hybrid DFT (HSE06) gives Ge on Al's site next to a vacancy of Al in alpha-Al2O3 in R-3c (charge +1, spin 3/2, about C3 symmetry, nucleus: Al with 6 O at 1.79 to 2.04 Å, 1.94 Å from the atom with the most spin, mean of 3 alike) (remark: a state with opposed spins is lower; the ground state is unsure; the sign means little, as η is near 1) an e²qQ/h of ²⁷Al of 2.91 MHz and an asymmetry parameter η of 0.96.
DD-PBE0 on HSE06 geometries predicts that Mg on Al's site in wurtzite AlN in P63mc (charge 0, spin 1/2, about C3v symmetry, nucleus: Al with 4 N at 1.89 to 1.90 Å, 4.24 Å from the atom with the most spin, mean of 6 alike) has an e²qQ/h of ²⁷Al of 1.39 MHz and a Voronoi atomic spin population ρ of 0.001 electrons.